First-principles data

Within r²SCAN, Mn grain-boundary diffusion in fcc Ir along the Σ5 (310)[001] symmetric tilt boundary (remark: this method missed its lab check; may depend on the cell's width) is found to have a diffusion barrier of the Mn interstitial or interstitialcy along [001] of 1.14 eV.
Within r²SCAN ΔSCF on HSE06 geometries, an Al atom (bonded to 5 O at 1.80 to 2.00 Å; 2.6 Å from the defect's centre; 3.3 Å into the amorphous Al2O3 from the interface) at an O vacancy (charge +2; 3.1 Å into the amorphous Al2O3 from the interface) in a stack of amorphous HfO2 film on amorphous Al2O3 (remark: atoms' shifts narrowly missed their lab check; one small model of the interface; atoms move off their sites; the defect has rebonded away from its first site; the frozen core made Al's shifts 12% off in test molecules) is found to have an Al 2p binding energy shift relative to the average inside the defect-free amorphous Al2O3 of 1.16 eV.
The N_O–Si_Y center in cubic Y2O3 (charge -1, spin 1/2, on the Y site with 6 O at a mean 2.28 Å, about C1 symmetry, nucleus: Y with 6 O at 2.22 to 2.78 Å, 3.89 Å from the atom with the most spin) was studied in DD-PBE0 on HSE06 geometries (remark: this charge is never the stable one), where its net spin within the atom's Voronoi cell equals 0.218 electrons.
An O atom (bonded to 1 In and 2 Ga; 2.95 Å from the defect) at interstitial H (charge -1; as H on metal; nearest metals Ga at 1.5 Å, Ga at 1.9 Å, Ga at 2.8 Å, In at 3.0 Å and Ga at 3.1 Å) in amorphous In-Ga oxide (In:Ga = 1:2) was studied in r²SCAN (remark: not checked against measurements; a learned potential made the glass; usually not the lowest form at this charge; without the cell's charged background, about 0.2 eV higher per unit of positive charge; with the core hole its sign may differ), where its O 1s binding energy shift in the initial-state approximation, relative to the O mean in the pristine film equals 0.57 eV and its change in the atom's initial-state O 1s binding energy on introducing the defect equals 0.10 eV.
Within B3LYP-D4/C-PCM, the transition state in the aqueous oxidation of the Si-Si bond of SiH2(SiH3)-SiH3 (a cluster model of silicon) by H2O2 (no further explicit waters, etchant at 1 mol/L, one-step oxidation; at this point: 2 Si-O bonds form, Si-Si breaks and O-O breaks) is found to have a Si(central)–Si(leaving) bond length of 2.361 Å, an imaginary frequency magnitude of 119 1/cm, a silicon–oxygen separation along the forming bond of 2.859 Å and an angle between the forming bond and the leaving-group bond of 48 degrees.
Within optB88-vdW//rev-vdW-DF2, the reaction Ru(CH3)Cp(CO)2* → Ru(CH3)Cp(CO)* + CO* on Ru(0001) precovered with 6.3 CH3 per nm² (1.59 nm² cell) (remark: the same calculation in rev-vdW-DF2 missed its lab check on clean surfaces' barriers; the layer rearranges into a higher form than its reference, and a lower one may exist; the search may have missed a lower arrangement of the layer) is found to have an ETS − EIS, with the adsorbed reactant as initial state of 0.23 eV and a transition-state destabilisation relative to the clean surface, both energies referenced to the gas (positive = less stable) of 1.43 eV.
Within HISS, the point defect Mo_i in α-Al2O3 (net spin 2 μB at charge +2 and 1 μB at charge +1) (remark: such values missed their lab check) is found to have a vertical emission energy for recombination of a conduction band electron with the defect in charge state +2 of 2.43 eV, a vertical photoionisation energy for electron release from charge state +1 of 4.77 eV, a photon energy of vertical emission on hole capture at charge +1, if radiative of 4.67 eV and a vertical valence-band-to-defect transition energy, initial charge +2 of 7.02 eV.
CHCCHCHCHO* → CHCCHCHCO* + H* on Pt(111) was studied in harmonic transition-state theory on optB88-vdW//rev-vdW-DF2 (remark: the same calculation in rev-vdW-DF2 missed its lab check on barriers), where its log10(kf/s⁻¹) at 200 °C equals 9.2, its log10(kf/s⁻¹) at 300 °C equals 9.9, its log10(kf/s⁻¹) at 400 °C equals 10.5, its common logarithm of the rate constant of the back reaction in s⁻¹ per site, at 300 °C and unit coverages equals 3.3 and its log10 of the fraction of gas-phase collisions with the surface that lead to reaction at 300 °C equals 0.0.
An O atom (bonded to 4 Zn; 3.01 Å from the defect) at an O vacancy holding one H (charge +1; as H on metal; the missing O was bonded to 4 Zn; nearest metals Zn at 1.8 Å, Zn at 1.9 Å, Zn at 2.6 Å, Zn at 2.7 Å and Zn at 3.1 Å) in Ga-Zn-O in the amorphous phase (Ga:Zn at. ratio 1:5) was studied in LAK on r²SCAN geometries (remark: such values missed their lab check; a learned potential made the glass), where its ¹⁷O quadrupole coupling constant (C_Q) equals -1.77 MHz.
Within PW6B95-D3(BJ)//ωB97X-D3(BJ), O + Zn(CH3)2 → OH + Zn(CH2)(CH3) (abstraction, gas phase) (remark: the same calculation in ωB97M-V missed its lab check on activation energies; the saddle lies below the separated products) is found to have an activation enthalpy ΔH‡ at 298 K for the triplet pathway from isolated reactants of -56.6 kJ mol⁻¹.
Within r²SCAN+rVV10, an O atom (in O4Ru; bonded to Ru, and to Ge of the surface; one of 2 alike) of reacted RuO4 (inserted into a surface bond) on Ge(100)-(2×1):Cl with Cl–Ge–Ge–Cl dimers (coverage 0.78 per nm²) (remark: other products may be lower) is found to have a r(O-Ru) of 1.90 Å, an O–Ge(surf) bond length of 1.81 Å and a height along the surface normal, measured from the adsorbate-free slab's topmost heavy atom of -0.8 Å.
Within r²SCAN on HSE06 geometries, the La_Zr–H_i center in zircon-type ZrSiO4 (charge +1, spin 1/2, about C1 symmetry) (remark: this charge is never the stable one) is found to have a sum of H atomic spin populations of 0.00 electrons, a sum of La atomic spin populations of 0.01 electrons, a sum of O atomic spin populations of 1.03 electrons, a sum of Si atomic spin populations of -0.02 electrons and a sum of Zr atomic spin populations of -0.02 electrons.
The etch step (*O)SiF3 + HF(g) + NH3(g) → *OH + NH3(g) + SiF4(g) (HF breaking the last Si-O back bond, with NH3 as the proton's relay; once the site has reacted with 2 HF) on α-cristobalite SiO2(101) with 4.9 Q3 silanols per nm² (1.63 nm² cell) was studied in rev-vdW-DF2//r²SCAN+rVV10 (remark: not checked against measurements), where its reaction energy ΔE = E(separated products) − E(separated reactants) equals -0.19 eV, its energy of the adsorbed product state with respect to the separated reactants equals -0.95 eV and its energy change on desorption of both gaseous products equals 0.76 eV.
Within HSE06 on r²SCAN geometries, an In atom (bonded to 6 O; 3.91 Å from the defect) at an O vacancy (charge 0; the missing O was bonded to 1 In, 1 Ga and 1 Zn; nearest metals Ga at 1.7 Å, Zn at 1.9 Å, In at 2.4 Å, Zn at 3.0 Å and Zn at 3.5 Å) in amorphous multicomponent oxide with In, Ga and Zn cations in a mole ratio of 4:2:3 (remark: such values missed their lab check, which had only other elements; a learned potential made the glass; the sign means little, as η is near 1) is found to have a ¹¹⁵In C_Q of 118 MHz.
heavily oxygen-doped BP (F-43m, 2.7×10²¹ dopant atoms/cm³ on 6.25% of the phosphorus sites) (periodic array of neutral dopants, at the undoped r2SCAN lattice, site symmetry 3m, no spin-orbit coupling) was studied in HSE06 on r²SCAN geometries (remark: not checked against measurements), where its host-core-aligned shift of the valence band maximum (VBM) with doping equals -0.239 eV, its band-unfolding weight of the VBM state equals 74 %, its oxygen character of the valence band edge equals 3.1 %, its Ev(minority spin) − Ev(majority spin) equals 0.087 eV, its energy shift of the bottom of the conduction band on doping, with the cores of the host atoms lined up equals 0.058 eV and its fraction of spectral weight preserved at the conduction band edge equals 58 %.
An ordered monolayer of the amine C6H7N (R-NH2 → RNH2*, R = phenyl) on bare rutile TiO2(110) (5.23 molecules per nm², 2 per cell) was studied in optB88-vdW on rev-vdW-DF2 geometries (remark: not checked against measurements; sensitive to the slab's thickness; not every molecule is bonded to the surface), where its monolayer formation energy per molecule from the uncoated substrate and the vapor (negative values favorable) equals -1.31 eV.
The band of the antisymmetric C-H stretch of CH3 bonded to N (2 modes per cell) at the reacting site before the step NMe2* → NMe* + CH3* (earlier: NMe2 is adsorbed alone) on clean Mo(110) (1.1 nm² cell) was studied in r²SCAN+rVV10 (remark: such values missed their lab check in r2SCAN+rVV10), where its intensity-weighted mean harmonic frequency equals 3029 1/cm, its Morse-estimated fundamental ν01 equals 2875 1/cm and its harmonic vibrational frequency upon H-to-D isotopic substitution equals 2246 1/cm.
Within r²SCAN with HSE06 band edges, interstitial Fe in CuAu-ordered GaAlAs2 (space group P-4m2) (an ordered alloy) (remark: a lower state may be missing; such peaks were too low in GaN) is found to have a vertical emission energy for radiative hole capture by the 0 state of 0.91 eV.
Within r²SCAN-D4//ωB97X-D3(BJ), the prereaction complex for the ligand exchange SiH3Br(g) + AlH3(g) → SiH4(g) + AlH2Br(g) (singlet) (remark: not checked against measurements) is found to have an enthalpy relative to the separated reactants at 298 K of -35.4 kJ mol⁻¹.
A Ga atom (bonded to 6 O; to 5 O without the defect; 3.22 Å from the defect) at interstitial H (charge -1; as H on metal; nearest metals Ga at 1.5 Å, Ga at 2.5 Å, Ga at 2.8 Å, Ga at 3.2 Å and Ga at 3.4 Å) in a-Ga2O3 was studied in HSE06 on r²SCAN geometries (remark: such values missed their lab check; a learned potential made the glass; usually not the lowest form at this charge), where its ⁷¹Ga quadrupolar coupling constant C_Q equals 7.0 MHz.
Within DD-PBE0 on HSE06 geometries, the point defect W_Hf in ferroelectric orthorhombic HfO2 (charge -2, spin 1, about C1 symmetry, nucleus: Hf with 8 O at 2.03 to 2.76 Å, 3.7 Å from the atom with the most spin) (remark: this charge is never the stable one; the electron may be partly the host's own) is found to have a net spin within the atom's Voronoi cell of 0.008 electrons.
Within rev-vdW-DF2, SiCl4 adsorbed on Si-terminated PtSi(011) (axes b < a < c) precovered with 17.7 Pt per nm² (1.58 nm² cell) is found to have a net adsorbate charge (Bader partitioning of the electron density) of 0.07 e, an adsorption-induced work function change of -0.48 eV and a maximum harmonic vibrational wavenumber of the adsorbate of 594 1/cm.
Within DLPNO-CCSD(T)/CBS//B3LYP-D4 plus ωB97M-V/SMD solvation, the aqueous oxidation of the Si-Si bond of SiH2(OH)-SiH3 (a cluster model of silicon) by H2O2 with F⁻ (3 further explicit waters, etchant at 1 mol/L, its parts already together, multistep oxidation) (remark: this method missed its lab check; the vibrations don't confirm a saddle) is found to have a Gibbs free energy of the first transition state (Si-O bond formation and H transfer) relative to the separated reactants at 25 °C of 57.4 kJ mol⁻¹.
The reaction WF6 → WF5* + F* (dissociative adsorption) on bare MgO(100) surface (1.41 nm² cell) was studied in r²SCAN+rVV10, where its zero-point vibrational energy (ZPVE) correction to the barrier height, measured from the adsorbed state equals -0.02 eV, its difference in zero-point energy between the transition state and the separated reactants equals 0.04 eV, its zero-point correction to E_ads before reaction equals 0.06 eV and its ΔE_ZPE of the product state, referenced to the separated reactants equals 0.03 eV.